First-principles data

According to LAK on r2SCAN geometries, an O atom (bonded to 2 In and 2 Zn; 2.49 Å from the defect) at interstitial H (charge -1; as H on metal; nearest metals Zn at 1.7 Å, In at 1.9 Å, In at 2.6 Å, Zn at 2.7 Å and In at 3.0 Å) in amorphous In-Ga-Zn oxide (In:Ga:Zn = 2:1:1) (remark: such values missed their lab check; a learned potential made the glass; usually not the lowest form at this charge) has a quadrupole coupling C_Q of ¹⁷O of 3.00 MHz.

At the HSE06 on r2SCAN geometries level, an O atom (bonded to 3 In; 2.25 Å from the defect) at an O vacancy (charge +2; the missing O was bonded to 3 In and 1 Ga; nearest metals In at 2.0 Å, In at 2.2 Å, Ga at 2.8 Å, In at 2.8 Å and In at 3.5 Å) in a-InGaZnO4 (cooling rate 270 K/ps) (remark: such values missed their lab check; a learned potential made the glass; the structure isn't a minimum in HSE06; includes a lasting rearrangement of the glass) shows a quadrupole coupling C_Q of ¹⁷O of 5.97 MHz.

At the LAK on r2SCAN geometries level, an O atom (bonded to 3 Ga and 1 Zn; 2.79 Å from the defect) at an O vacancy holding two H (charge 0; as two H on metals; the missing O was bonded to 1 Ga and 3 Zn; nearest metals Ga at 1.8 Å, Zn at 2.0 Å, Zn at 2.2 Å, Zn at 2.2 Å and Ga at 3.0 Å) in amorphous indium gallium zinc oxide with an atomic ratio of In:Ga:Zn = 1:3:2 (remark: such values missed their lab check; a learned potential made the glass) shows a quadrupole coupling C_Q of ¹⁷O of -2.13 MHz.

According to DFT (r2SCAN), an O atom (bonded to 4 Zn at 1.94 to 2.01 Å) in amorphous In-Zn oxide (In:Zn = 1:3) (defect-free, quenched sample 3) (remark: such values missed their lab check; a learned potential made the glass) has a quadrupole coupling C_Q of ¹⁷O of 1.78 MHz and a field-gradient asymmetry η of 0.49.

According to DFT (r2SCAN), an O atom (bonded to 2 In and 2 Zn; 2.77 Å from the defect) at interstitial H (charge -1; as H on metal; nearest metals Zn at 1.8 Å, In at 1.9 Å, Zn at 2.4 Å, In at 3.3 Å and Zn at 3.4 Å) in amorphous In-Ga-Zn oxide (In:Ga:Zn = 2:1:2) (remark: such values missed their lab check; a learned potential made the glass; usually not the lowest form at this charge) has a quadrupole coupling C_Q of ¹⁷O of -2.04 MHz and a field-gradient asymmetry η of 0.83.

At the DFT (r2SCAN) level, an O atom (bonded to 3 In; 3.73 Å from the defect) at an O vacancy holding two H (charge 0; as two H on metals; the missing O was bonded to 3 In and 1 Ga; nearest metals Ga at 1.9 Å, In at 2.2 Å, In at 2.3 Å, In at 2.5 Å and In at 3.4 Å) in indium gallium oxide (amorphous, 2 In per 1 Ga) (remark: such values missed their lab check; a learned potential made the glass) shows a quadrupole coupling C_Q of ¹⁷O of -3.10 MHz and a field-gradient asymmetry η of 0.67.

According to LAK on r2SCAN geometries, an O atom (bonded to 1 In, 1 Ga and 1 Zn; to 2 Ga and 1 Zn without the defect; 2.05 Å from the defect) at an O vacancy holding one H (charge +1; as H on metal; the missing O was bonded to 1 In, 1 Ga and 1 Zn; nearest metals In at 1.8 Å, Zn at 2.5 Å, Ga at 2.6 Å, In at 3.2 Å and Zn at 3.4 Å) in amorphous indium gallium zinc oxide with an atomic ratio of In:Ga:Zn = 1:1:4 (remark: such values missed their lab check; a learned potential made the glass) has a quadrupole coupling C_Q of ¹⁷O of -3.20 MHz.

According to DFT (r2SCAN), an O atom (bonded to 1 In, 1 Ga and 2 Zn; 2.60 Å from the defect) at an O vacancy holding two H (charge +2; as one H on metal and a hydroxyl; the missing O was bonded to 2 In and 2 Zn; nearest metals In at 2.0 Å, Zn at 2.2 Å, In at 2.4 Å, Zn at 2.7 Å and Zn at 3.1 Å) in amorphous indium gallium zinc oxide with an atomic ratio of In:Ga:Zn = 3:1:1 (remark: such values missed their lab check; a learned potential made the glass) has a quadrupole coupling C_Q of ¹⁷O of 2.74 MHz and a field-gradient asymmetry η of 0.23.